Within DFT (PBEsol), monoclinic Hf$_3$Zr$_3$SiC$_2$N$_3$ (#8) (-0.8% (001) biaxial strain) is found to have a density of states N(E) averaged over approximately E$_F$ ± 0.4 eV of 0.279 states/eV per atom, a strain energy of 2.293 meV/atom and a mean biaxial stress (tension positive) of -3.362 GPa.

Within r2SCAN meta-GGA, InLiO (P4222) is found to have a density of states N(E) averaged over approximately E$_F$ ± 0.4 eV of 0.287 states/eV per atom.

trigonal MgCd$_3$Cu$_2$O$_6$ (#156) ((0001) biaxial strain, ε$_∥$ = +1.6%, ε$_⊥$ = 0) was studied in rSCAN, where its density of states N(E) averaged over approximately E$_F$ ± 0.4 eV equals 0.276 states/eV per atom.

Within r2SCAN meta-GGA, orthorhombic Pb$_3$HfSn$_2$S$_9$ (#65) (remark: doubtful) is found to have a density of states N(E) averaged over approximately E$_F$ ± 0.4 eV of 0.217 states/eV per atom.

hexagonal KCo$_2$Mg$_9$ (#191) (in the KCo$_2$In$_9$ lattice) was studied in optB88-vdW, where its density of states N(E) averaged over approximately E$_F$ ± 0.4 eV equals 0.698 states/eV per atom.

hexagonal ReMoO$_6$ (#191) was studied in DFT (PBEsol) (remark: doubtful), where its density of states N(E) averaged over approximately E$_F$ ± 0.4 eV equals 0.238 states/eV per atom.

Within DFT (PBE), trigonal Ag$_2$Cu$_7$Sn$_2$In (#156) is found to have a density of states N(E) averaged over approximately E$_F$ ± 0.4 eV of 0.248 states/eV per atom.

trigonal Ta$_3$Mo$_3$Ga$_2$C$_4$ (#156) (in the Ta$_3$Mo$_3$Al$_2$C$_4$ lattice) was studied in DFT (PBEsol), where its density of states N(E) averaged over approximately E$_F$ ± 0.4 eV equals 0.429 states/eV per atom.